compound, case, method, remark, segregation energy from the fifth atomic layer to an adatom's place (negative if favourable) [eV], segregation energy from the fifth atomic layer to the top atomic layer (a site that bears an adatom) (negative if favourable) [eV], segregation energy from the fifth atomic layer to the top atomic layer (a threefold site) (negative if favourable) [eV], energy change on moving the solute from the fifth to the third atomic layer (negative if favourable) [eV]
"clean GaN(0001)-2×2 with Ga adatoms, strained by +3.0% in its plane", "neutral In atom on Ga's site, 1.11 nm² cell", rev-vdW-DF2//r2SCAN+rVV10, r2SCAN+rVV10 missed its lab check, -1.01, -0.70, -0.41, 0.00
clean GaN(0001)-2×2 with Ga adatoms, "neutral Mg atom on Ga's site, 1.05 nm² cell", RPBE//r2SCAN+rVV10, r2SCAN+rVV10 missed its lab check; the polar slab has an unscreened field, 0.75, -0.33, -0.52, -0.19